Simulation summary

scheelite-type EuWO<sub>4</sub>; r²SCAN; cohesive energy: 6.45 eV per atom